Calculations on the second transition state in the aqueous oxidation of the In-P bond of In(OH)2(H2O)-PH2 (a cluster model of InP) by HO2⁻ (3 further explicit waters, etchant at 1 mol/L, multistep oxidation; at this point: In-O forms) with ωB97M-V/SMD//B3LYP-D4 yield a Wiberg bond index (WBI) for the In-P bond to the departing group of 0.66, a charge of the central In in Knizia's intrinsic atomic orbital scheme of 1.34 e, an IAO charge q(P) of the leaving atom of 0.84 e and a bond order (Wiberg) of the nascent In–O bond of 0.08.

Calculations on the aqueous In–P cleavage intermediate of InCl2(H2O)-PH2 (cluster model for InP) with OH⁻ as the attacking species (3 further explicit waters, etchant at 1 mol/L, hydrolysis; at this point: with the bond whole and no new group other than water on the metal) with ωB97M-V/SMD//B3LYP-D4 yield a Wiberg bond index (WBI) for the In-P bond to the departing group of 0.39, a charge of the central In in Knizia's intrinsic atomic orbital scheme of 1.23 e and an IAO charge q(P) of the leaving atom of 0.18 e.

Calculations on the third TS of the aqueous In(OH)2(H2O)-PH2 + HF reaction (In-P bond-breaking pathway, cluster model of InP) (3 further explicit waters, etchant at 1 mol/L, a path on which the metal first binds the new group; at this point: In-P breaks) with ωB97M-V/SMD//B3LYP-D4 yield a Wiberg bond index (WBI) for the In-P bond to the departing group of 0.12, a charge of the central In in Knizia's intrinsic atomic orbital scheme of 1.60 e and an IAO charge q(P) of the leaving atom of 0.08 e.

Calculations on the second intermediate in the aqueous oxidation of the In-P bond of In(OH)2(H2O)-PH2 (a cluster model of InP) by H2O2 with H3O⁺ (3 further explicit waters, etchant at 1 mol/L, its parts already together, multistep oxidation; at this point: with the bond whole and a new group other than water on the metal after the oxidant has split) with ωB97M-V/SMD//B3LYP-D4 yield a Wiberg bond index (WBI) for the In-P bond to the departing group of 0.64, a charge of the central In in Knizia's intrinsic atomic orbital scheme of 1.43 e and an IAO charge q(P) of the leaving atom of 0.81 e.

Calculations on the second transition state (TS2) in the mechanism by which HBr cleaves the In–P bond of InCl2(H2O)-PH2 (a cluster representing InP) in water (3 further explicit waters, etchant at 1 mol/L, its parts already together, a path on which the metal first binds the new group; at this point: H transfer) with ωB97M-V/SMD//B3LYP-D4 yield a Wiberg bond index (WBI) for the In-P bond to the departing group of 0.73, a charge of the central In in Knizia's intrinsic atomic orbital scheme of 0.98 e and an IAO charge q(P) of the leaving atom of 0.03 e.

Calculations on the third TS of the aqueous InCl2(H2O)-PH2 + H3PO4 reaction (In-P bond-breaking pathway, cluster model of InP) (3 further explicit waters, etchant at 1 mol/L, a path on which the metal first binds the new group; at this point: In-P breaks) with ωB97M-V/SMD//B3LYP-D4 yield a Wiberg bond index (WBI) for the In-P bond to the departing group of 0.09, a charge of the central In in Knizia's intrinsic atomic orbital scheme of 1.31 e and an IAO charge q(P) of the leaving atom of 0.07 e.

With ωB97M-V/SMD//B3LYP-D4, we obtain for the third TS of the aqueous In(OH)2(H2O)-PH2 + H2SO4 reaction (In-P bond-breaking pathway, cluster model of InP) (3 further explicit waters, etchant at 1 mol/L, its parts already together, a path on which the metal first binds the new group; at this point: In-P breaks) a Wiberg bond index (WBI) for the In-P bond to the departing group of 0.11, a charge of the central In in Knizia's intrinsic atomic orbital scheme of 1.60 e and an IAO charge q(P) of the leaving atom of 0.08 e.

With ωB97M-V/SMD//B3LYP-D4, we obtain for the third transition state in the aqueous cleavage of the In-P bond of InCl2(H2O)-PH2 (a cluster model of InP) by HCl (3 further explicit waters, etchant at 1 mol/L, its parts already together, a path on which the metal first binds the new group; at this point: In-P breaks) a Wiberg bond index (WBI) for the In-P bond to the departing group of 0.08, a charge of the central In in Knizia's intrinsic atomic orbital scheme of 1.19 e and an IAO charge q(P) of the leaving atom of 0.06 e.

Calculations on the second transition state (TS2) in the mechanism by which H3PO4 cleaves the In–P bond of InCl2(H2O)-PH2 (a cluster representing InP) in water (3 further explicit waters, etchant at 1 mol/L, a path on which the metal first binds the new group; at this point: 2 H transfers) with ωB97M-V/SMD//B3LYP-D4 yield a Wiberg bond index (WBI) for the In-P bond to the departing group of 0.77, a charge of the central In in Knizia's intrinsic atomic orbital scheme of 1.16 e and an IAO charge q(P) of the leaving atom of 0.04 e.

With ωB97M-V/SMD//B3LYP-D4, we obtain for the fifth intermediate in the aqueous oxidation of the In-P bond of In(OH)2(H2O)-PH2 (a cluster model of InP) by H2O2 (3 further explicit waters, etchant at 1 mol/L, multistep oxidation; at this point: with the bond whole and a new group other than water on the metal after the oxidant has split) a Wiberg bond index (WBI) for the In-P bond to the departing group of 0.58, a charge of the central In in Knizia's intrinsic atomic orbital scheme of 1.44 e and an IAO charge q(P) of the leaving atom of 0.77 e.